formula; space group; case; theory; remark; result
Mg2Sc2Co; I4/mmm; at p = 2 GPa; DFT-PBEsol; doubtful: the k-mesh, or the interpolation on it, may be too coarse; largest spin moment on one atom 0.625 μB
MgInSnBi; P4mm; -; SevenNet-l3i5 (machine-learned potential); -; "elastic constant C44 4.62 GPa; Poisson's ratio (Hill average) 0.455; longitudinal speed of sound in a polycrystal 2.599 km/s; transverse speed of sound in a polycrystal 0.749 km/s; elastic Debye temperature 84.35 K"
C16H22Br6F2N2Sn; P-1; -; DFT (LDA); -; mean electron mass 2.31 m_e
YbPd2Pt; P4/mmm; -; SCAN+rVV10; -; volume 15.8 Å³/atom
ordered Sn1.25Si0.75Pb; P3m1; under biaxial strain of +3% in the (11-20) plane; DFT-PBEsol; -; volume 33.8 Å³/atom
ordered Cd0.4Zn0.6S0.2Te0.8; R3m; -; DFT-PBEsol; doubtful: the gap is so narrow that the bands may be crossed or inverted; calculated band gap 0.13 eV
Y2Co5Sb2; P4/mmm; -; HSEsol; -; net moment 0.77 μB/atom
PdAgB2F8; P-3m1; -; DFT-PBEsol; -; energy of formation -2.06 eV/atom